Simulation summary

formula; case; theory; remark; binding energy Eb of the platinum 4f7/2 level with respect to the Fermi energy after calibration to one experimental line [eV]; Pt 4f7/2 BE shift from the substrate signal [eV]
Pt(111) (clean surface); "surface Pt atom (bonded to 9 Pt, and to Ru of the adsorbate; 0.1 Å above the adsorbate-free surface's top heavy atom; one of 2 alike) beside the adsorbed product of the step RuCp2 → Ru(C5H5)* + C5H5*, coverage 0.94 per nm²"; RPBE ΔSCF on r2SCAN+rVV10 geometries; "its lab check passed, but had no case like this; the program warned about the relaxation's electronic state; the product may have lower forms"; 70.71; -0.35